DFT results

| compound | space group | system | theory | energy relative to the unstrained structure [meV per atom] | uniaxial stress σ (positive in tension) [GPa] |
|---|---|---|---|---|---|
| WMoO6 | Fm-3m | -0.5% uniaxial strain along [111] | PET-OMat-S (machine-learned potential) | 0.190 | -0.884 |